DFT results

With transition-state theory on optB88-vdW//r²SCAN+rVV10 (no better than guessing on published processes), we obtain for the initial uptake of Mo(C6H6)2 after the inhibitor (dimethylamino)trimethylsilane (100 Pa; a full layer wherever it stays) on pristine Mo(110) compared with an amorphous Si₃N₄ surface carrying 4.3 NH₂ and 4.3 NH groups per nm² (precursor partial pressure 10 Pa) (remark: r2SCAN+rVV10 missed its lab check on sticking probabilities; first steps on ideal surfaces, not a film's selectivity; one patch of a glass that a learned potential made; the limits are for a further step that takes 1 s or no time; the slab has a lower form; this approach missed its lab check on selectivity; uptake on Mo(110) is rough; uptake on Si3N4 may be too low) a minimum log10 ratio of the uptake rate on Mo(110) to that on Si₃N₄ at 150 °C of 6.5, a minimum log10 ratio of the uptake rate on Mo(110) to that on Si₃N₄ at 250 °C of 5.3, a minimum log10 ratio of the uptake rate on Mo(110) to that on Si₃N₄ at 350 °C of 4.5, an upper end of the range of log10(rate on Mo(110) / rate on Si₃N₄) for uptake at 150 °C of 9.1, an upper end of the range of log10(rate on Mo(110) / rate on Si₃N₄) for uptake at 250 °C of 7.2 and an upper end of the range of log10(rate on Mo(110) / rate on Si₃N₄) for uptake at 350 °C of 6.0.
Calculations on the gas-phase reaction MoCl5 + Si(OCH3)(OSiH3)3 → Mo(CH3O)Cl4 + SiCl(OSiH3)3 (second reactant: a molecular model of a methoxy group; surface modeled: silica) with PBE0-D3(BJ)//ωB97X-D3(BJ) (remark: not checked against measurements) yield a ΔH‡ (298 K, doublet path, vs. separated reactants) of 27.2 kJ/mol.
Calculations on the reaction HfCl4 → HfCl3* + Cl* at a full inhibitor layer of (dimethylamino)trimethylsilane (bound by SiMe3(NMe2) → SiC5H14N* + ½ H2; 2.0 per nm²) on bare W(110) (1.48 nm² cell) with optB88-vdW//r²SCAN+rVV10 (remark: not checked against measurements; the inhibitors move aside, over an unknown barrier; the top may be a constrained point on the way into the layer) yield an apparent barrier (transition state vs. separated reactants) of -0.03 eV and a shift of the transition-state energy by the inhibitor, inhibited less uninhibited surface, each at its best site of 2.41 eV.
Calculations on aqueous Si-O scission with the H₃PO₄/H₃O⁺ pair as the etchant (Si(OH)₃-OSiH₃ cluster for SiO₂) (3 additional explicit water molecules, 1 M preassociated etchant, associative pathway) with LC-ωPBE-D3(BJ)/SMD//B3LYP-D4 (remark: this method missed its lab check; the change with temperature is unreliable; a lower path may exist) yield a log10 of the Eyring rate constant per bond (s⁻¹) at 80 °C and 1 M preassociated etchant of 1.7 and a log10 of the Eyring rate constant per bond (s⁻¹) at 160 °C and 1 M preassociated etchant of 1.8.
With ωB97M-V//ωB97X-D3(BJ), we obtain for the gas-phase dissociative ionization e⁻ + InMeCl → InCl + CH3⁺ + 2 e⁻ (remark: not checked against measurements) a 0 K thermochemical threshold energy of 10.34 eV.
Calculations on the gas-phase reaction e + CH₃F → CH₂F + H⁺ + 2e with PBE0-D3(BJ)//ωB97X-D3(BJ) yield a 0 K thermochemical threshold energy of 17.76 eV.
With a collision-limit estimate on PBE0-D3(BJ) with Lindemann falloff, we obtain for the gas-phase reaction Al(N(CH3)2)F2 → Al(N(CH3)2)F + F (remark: not checked against measurements) a log10 of the upper limit to the rate constant in s⁻¹ at 300 °C in 100 Pa of N₂ of -39.7.
Calculations on a Ca-on-Zr substitution in baddeleyite (ZrO₂) (net magnetization 0 μB (q = 0), 1 μB (q = -1)) with HISS (remark: one charge is never the lowest (negative U); one vibration describes it poorly; from an extrapolated curve; such values missed their lab check) yield a dimensionless Huang–Rhys coupling constant S for the defect relaxing in charge state 0 from its charge -1 geometry of 43.
Calculations on the band of the symmetric N-H stretch of hydrogen-bonded NH2 bonded to two Si (one mode per cell) at the reacting site after the step N-MoCl4* + NH3 → N-MoCl3(NH2)* + HCl (earlier: MoCl5 binds at N-H and loses Cl as HCl; one surface proton had also moved) on β-Si₃N₄(0001) with 6.0 NH₂/nm² and 6.0 NH/nm² (supercell cross-section 1.5 nm²) with r²SCAN+rVV10 (remark: such values missed their lab check in r2SCAN+rVV10; the product may have lower forms; rough for a hydrogen-bonded group) yield a Morse estimate of the anharmonic vibrational wave number of 2729 cm^-1.
With LDA, we obtain for the polar Pca2₁ phase of Hf₀.₂₅Zr₀.₇₅O₂ with 6.25 cat.% Ba and compensating vacancies on 3.12% of O sites (no applied stress, one SQS realization with cell contents Zr₂₃Hf₇Ba₂O₆₂) (remark: not checked against measurements) a Hill-averaged bulk modulus of 192 GPa and a modulus of rigidity (Hill average) of 96 GPa.
With rev-vdW-DF2, we obtain for MoO(NH₃)Cl/β-Mo₂N(001) (mixed Mo/N termination) (remark: this method missed its lab check) an energy of formation from Mo(s), HCl(g), NH₃(g), H₂O(g) and H₂(g) of -3.60 eV.
Calculations on gaseous NEt2 (name: diethylaminyl radical) with PBE0-D3(BJ)//ωB97X-D3(BJ) (remark: this method's mean absolute error is over its lab check's limit) yield an adiabatic electron affinity EA_ad of 0.58 eV.
Calculations on an O vacancy with added 2 H near the interface of amorphous Al2O3 on bixbyite In2O3(001) (0.0 Å into the bixbyite In2O3 from interface 1) with HISS (remark: one site in one model; not checked against measurements) yield a total binding energy with respect to 2 isolated H atoms (positive = stable), with the charge state held at +2 of 5.97 eV, a total binding energy with respect to 2 isolated H atoms (positive = stable), with the charge state held at 0 of 4.49 eV and a binding energy (positive if bound) relative to 2 free H atoms (Fermi level at the CBM of bixbyite In2O3) of 4.70 eV.
Calculations on nitrogen substituting for oxygen in amorphous indium gallium oxide with In:Ga = 1:1 (mean for 5 sites with 1 indium and 3 gallium next to the defect anion, Fermi level at the bottom of the conduction band, ½N₂ and ½O₂ as references) with HSE06 (remark: a learned potential made the glass; not checked against measurements, and a related check on crystals missed) yield a defect formation energy, q = -1 of 3.84 eV.
With LAK on r²SCAN geometries, we obtain for a Zn atom (bonded to 4 O; 3.62 Å from the defect) at an O vacancy holding one H (charge +1; as H on metal; the missing O was bonded to 1 In, 1 Ga and 2 Zn; nearest metals Ga at 1.9 Å, In at 2.2 Å, Zn at 2.3 Å, Zn at 2.5 Å and Zn at 3.6 Å) in amorphous InGaZnO₄ quenched at 270 K/ps (remark: such values missed their lab check; a learned potential made the glass; includes a lasting rearrangement of the glass) a zinc-67 quadrupolar coupling C_Q of 19.9 MHz.
With LAK on r²SCAN geometries, we obtain for an O atom (bonded to 3 In; 3.95 Å from the defect) (the lower in coupling of 2 such) at interstitial H (charge +1; as a hydroxyl; nearest metals In at 2.6 Å, In at 2.6 Å, In at 2.7 Å, In at 3.1 Å and In at 3.3 Å) in amorphous In2O3 (remark: such values missed their lab check; a learned potential made the glass; the sign means little, as η is near 1) a C_Q (e²qQ/h) of ¹⁷O of -2.69 MHz.
Calculations on the V_Rh–H complex in Rh1 Si1 [Pnma, #62] (H coordination: 1 Rh + 1 Si, incl. E_f of the Rh vacancy, μ_H from H₂(g), μ_Rh from elemental Rh) with PBEsol on rescaled r²SCAN geometries (remark: not checked against measurements) yield a solution energy without ZPE correction of 2.98 eV and a solution energy including r2SCAN zero-point energy of 3.05 eV.
Calculations on WP2 [C2/m] (r2SCAN structure, axes b < c < a) with PBEsol + Boltzmann transport with a constant relaxation time (remark: the same calculation in r2SCAN missed its lab check on Hall coefficients for a constant mean free path; a component's sign depends on the scattering that is assumed; so anisotropic that a polycrystal's value can lie far from the mean) yield a direction-averaged ordinary low-field Hall coefficient R_H at 295 K (negative for electrons) of -6.13 ×10⁻¹⁰ m³/C.
Calculations on one Fe atom on free-standing monolayer 1H-WS2 with O in place of one S of the upper face with rev-vdW-DF2 on r²SCAN+rVV10 geometries (remark: not checked against measurements; assumes that the spin changes freely) yield a penetration barrier from above, relative to the landing site of 2.77 eV and a crossing barrier from the lower face to the upper face, with the landed adatom as initial state of 3.25 eV.
With harmonic transition-state theory on rev-vdW-DF2, we obtain for the surface reaction Ru(C₂H₅)(ads) + H(ads) → Ru(ads) + C₂H₆(ads) on Ru(101̄5) (remark: this method missed its lab check on barriers) a log10 of the forward rate constant in s⁻¹ at 200 °C, per site at unit coverages of 0.3, a log10 of the forward rate constant in s⁻¹ at 300 °C, per site at unit coverages of 2.7, a log10 of the forward rate constant in s⁻¹ at 400 °C, per site at unit coverages of 4.3 and a base-10 logarithm of the per-site reverse rate constant in s⁻¹ at 300 °C and unit coverages of 7.1.
With r²SCAN+rVV10, we obtain for NF₃ on AlN(0001) where each top Al atom carries either NH₂ (three in four) or NH₃ (one in four) (molecularly adsorbed at 1.00 per nm²) (remark: not checked against measurements; the slab has an unscreened polarization field) an adsorbate binding energy E_b (more negative = stronger binding) of -0.20 eV.
With r2SCAN, we obtain for tetragonal (P42/nmc) HfO2 with Mn on 9.38% of the cation sites and compensating vacancies on 4.69% of the O sites (stress-free, one quasi-random Hf29Mn3O61 cell) (remark: not checked against measurements; the tetragonal cell is distorted, and is tetragonal only on average) a smallest pseudocubic lattice constant of 5.083 Å, a second-longest pseudocubic lattice parameter of 5.092 Å and a length of the longest pseudocubic cell edge of 5.092 Å.
With rev-vdW-DF2, we obtain for AlCl₂F* dissociation to AlCl₂* + F* on the CoAl(110) surface exposing both Al and Co (remark: this method puts whole depositions too far uphill) a ΔE_r (each adsorbed species calculated separately) of 0.61 eV.
With scalar-relativistic CCSD(T), we obtain for an isolated neutral Al–Cr atom pair (lowest electronic state found, relative to the separated-atom limit) (remark: not checked against measurements) a potential energy of interaction with the atoms 1.1 Å apart of 40.86 eV, a potential energy of interaction with the atoms 1.5 Å apart of 8.086 eV, a potential energy of interaction with the atoms 1.6 Å apart of 5.559 eV, a potential energy of interaction with the atoms 1.8 Å apart of 2.269 eV, a potential energy of interaction with the atoms 2 Å apart of 0.492 eV and a potential energy of interaction with the atoms 2.2 Å apart of -0.587 eV.
Calculations on V_Al-V_Ti divacancy in Al2 Ti1 [Cmmm, #65] (in the setting with a < b) with RPBE (remark: the same calculation in r2SCAN missed its lab check on diffusion in compounds; a lower path may exist) yield an E_a of diffusion along [001], formation energy included, stoichiometric material at 300 °C of 4.31 eV.
With PBEsol ΔSCF on r²SCAN+rVV10 geometries, we obtain for a surface O atom (bonded to Si, and to Hf of the adsorbate; 0.4 Å below the adsorbate-free surface's top heavy atom) beside the adsorbed product of the step O-Hf(NEt2)3* → O-Hf(NEt2)(NEtCHMe)* + HNEt2 (earlier: Hf(NEt2)4 binds at O-H and loses NEt2 as HNEt2) on SiO₂(101) (α-cristobalite, single SiOH: 4.9 nm⁻²) (adsorbed at a surface density of 0.61 × 10¹⁴ per cm²) (remark: its lab check passed, but had no case like this; the product may have lower forms) an O 1s BE (vs. E_vac of the adsorbate-free surface, one-point calibration to experiment) of 536.26 eV and a ΔE_B(O 1s) relative to the substrate line of -1.68 eV.
Calculations on the polar Pca2₁ phase of ZrO₂ with 3.12 cat.% Mg and compensating vacancies on 1.56% of O sites (ε_biax = +2%, (111) film, one Zr₃₁MgO₆₃ SQS, monodomain, axes: 1 long, 3 along P (P = 0 in fluorite)) with r²SCAN+rVV10 yield a piezoelectric tensor component e33 at fixed internal coordinates of 0.60 C m⁻², an internal-strain contribution to the piezoelectric constant e33 of -1.88 C m⁻² and a clamped-ion C33 of 406 GPa.
Calculations on the gas-phase reaction MoOCl4 + SiH(OSiH3)3 → MoH(O)Cl3 + SiCl(OSiH3)3 (second reactant: a molecular model of a hydride; surface modeled: silica) with transition-state theory with Eckart tunneling on ωB97M-V//ωB97X-D3(BJ) (remark: not checked against measurements; part of the path wasn't followed, so the barrier may be higher) yield a log10 of the reaction efficiency k/k_coll at 100 °C in the high-pressure limit of -14.7, a log10 of the reaction efficiency k/k_coll at 200 °C in the high-pressure limit of -13.0, a log10 of the reaction efficiency k/k_coll at 300 °C in the high-pressure limit of -11.9 and a log10 of the reaction efficiency k/k_coll at 400 °C in the high-pressure limit of -11.1.
Calculations on a Sc interstitial in diamond cubic Si (charge +1, spin 1, about C3v symmetry, nucleus: Si with 4 Si at 2.32 to 2.35 Å, 4.83 Å from the atom with the most spin, mean of 3 alike) with r²SCAN on HSE06 geometries (remark: the ground state is unsure; the isotropic part lacks core polarization) yield a ²⁹Si Fermi contact term of -8.75 MHz and an axial component b of the ²⁹Si hyperfine tensor (A∥ = a + 2b) of 0.21 MHz.
With RPBE + dilute-defect thermodynamics, we obtain for a Zr vacancy in Si1 Zr1 [Cmcm, #63] (remark: not checked against measurements) an E_f,eff (low T, stoichiometric composition) of 2.09 eV.
Calculations on Sn on Hf's site next to a vacancy of O in monoclinic HfO2 [P21/c] (on the O site with 3 Hf neighbours at a mean 2.08 Å, net spin 1 μB at charge +1 and 0 μB at charge 0) with DD-r²SCAN (remark: one charge is never the lowest (negative U)) yield a (+1/0) charge transition level above the VBM of 3.27 eV and a (+1/0) charge transition level below the CBM of 3.31 eV.
Calculations on an O atom (bonded to 3 In and 1 Ga; 3.70 Å from the defect) at an O vacancy (charge 0; the missing O was bonded to 3 In and 1 Zn; nearest metals Zn at 1.8 Å, In at 1.9 Å, In at 2.1 Å, In at 2.2 Å and In at 3.6 Å) in amorphous In-Ga-Zn oxide (In:Ga:Zn = 2:1:1) with r2SCAN (remark: such values missed their lab check; a learned potential made the glass; includes a lasting rearrangement of the glass) yield a C_Q (e²qQ/h) of ¹⁷O of -1.64 MHz and an EFG tensor asymmetry of 0.51.